CaLa2Ni4Al2 (C2/m) / r2SCAN / interband contribution to ε_2 at 0.5 eV: 77 / interband contribution to ε_2 at 0.75 eV: 50 / interband contribution to ε_2 at 1 eV: 34 / interband contribution to ε_2 at 1.25 eV: 24 / interband contribution to ε_2 at 1.5 eV: 20 / interband contribution to ε_2 at 2 eV: 18
WMo4Al (C2/m) / r2SCAN / absorptive part ε_2 of the interband dielectric function averaged from 800 to 2500 nm: 51
Rb2ThS3 (C2/m) / r2SCAN+rVV10 shifted to the HSE06 gap / index of refraction at 589 nm for light polarized perpendicular to the ab-plane: 2.11 / refractive index for 589 nm light polarised parallel to the b-axis: 2.19 / refractive index n_a at 589 nm: 2.19
Y2Co5Ga2 (R-3m) / r2SCAN / logarithmic volume derivative of the magnetic moment: 1.28 / bulk modulus: 121 GPa
TiTa3Ir4 (P4/mmm) / r2SCAN / CIE L*: 77 / CIELAB a*: -2 / CIELAB yellow-blue coordinate b*: -5 / CIELAB chroma: 5
ScTi2Pd9 (P4/mmm) / r2SCAN / CIE L*: 83 / CIELAB a*: 4 / CIELAB yellow-blue coordinate b*: 3 / CIELAB chroma: 5
FeRh4Zn2Ge (P4/mmm) / r2SCAN / atomic volume: 13 Å³/atom
CrAlSi (Fdd2) / r2SCAN / net spin moment: 0.3 μB/atom